GW (G₀W₀@LDA) predicts that HfSnO4 in P-4m2, no. 115 has a calculated electronic band gap of 3.37 eV.

hybrid DFT (HSE06) gives ordered Na1.5Li0.5O in Pn-3m, no. 224 a calculated electronic band gap of 4.00 eV.

PBE+D3 predicts that In2AlAs2Sb in Imm2, no. 44 (uniaxial [001] strain of -1%) (remark: doubtful: the gap is so narrow that the bands may be crossed or inverted) has a calculated electronic band gap of 0.04 eV.

DFT-PBEsol gives TlSrWNbO6 in F-43m, no. 216 a calculated electronic band gap of 0.00 eV.